First-principles data

## PdSb₂(100)/TaS₃(102̄)
r2SCAN+rVV10 results
W_sep: 0.313 J m⁻²
shortest distance across the interface: 2.78 angstrom
Φ(film) − Φ(substrate): -0.0436 eV

## Na₃AgO₂(110)/CuGaSe₂(101)
r2SCAN+rVV10 results
W_sep: 1.70 J m⁻²
shortest distance across the interface: 1.83 angstrom
interface dipole potential: -3.22 eV

## rhombohedral Ga₂O₃(011̄2)/YTaO₄(001)
r2SCAN+rVV10 results
W_sep: 2.65 J m⁻²
shortest distance across the interface: 1.83 angstrom
interface dipole potential: -1.06 eV

## P42/nmc HgI2(001) on Pm-3m RbCaF3(110), fit 3
r2SCAN+rVV10 results
W_sep: 0.267 J m⁻²
shortest distance across the interface: 2.78 angstrom
interface dipole potential: 0.0754 eV

## Sn(100) bonded to SnO2-ended BaSnO₃(001) (cubic perovskite type)
r2SCAN+rVV10 results
remark: this method failed a lab check: a work of adhesion's change between two substrates
W_sep: 1.03 J m⁻²
adhesion work (no more than twice the surface energy of the metal): 1.03 J m⁻²
contact angle: 43.3 °

## Ccce AuSn4(010) on Fm-3m BaSe(100)
r2SCAN+rVV10 results
remark: this method failed a lab check: work of separation
W_sep: 0.604 J m⁻²

## F-43m ZnSe(111)B on I222 Ag2BaSnSe4(010), fit 2
r2SCAN+rVV10 results
W_sep: 0.416 J m⁻²
shortest distance across the interface: 2.37 angstrom
interface dipole potential: 0.887 eV

## CdZnTe₂(100) [zincblende (110)]/GaP(110)
r2SCAN+rVV10 results
W_sep: 0.526 J m⁻²
shortest distance across the interface: 2.49 angstrom
interface dipole potential: -0.303 eV